amorphous SiO2 film surface with an areal OH density of 4.1/nm², reaction OH* + Si(OH)(OtBu)3 → C12H27O4Si* + H2O (Si(OH)(OtBu)3 = tris(tert-butoxy)(hydroxy)silane) at a full inhibitor layer of (dimethylamino)trimethylsilane (bound by SiMe3(NMe2) + H* → SiC3H9* + C2H7N; 2.8 per nm²), surface cell area 1.45 nm² by r2SCAN+rVV10 (remark: one patch of a glass that a learned potential made; the slab has a lower form) -> shorter reacting H–O bond distance at the saddle point 1.04 Å, longer reacting H–O bond distance at the saddle point 1.47 Å, shorter reacting Si–O bond distance at the saddle point 1.78 Å, longer reacting Si–O bond distance at the saddle point 2.02 Å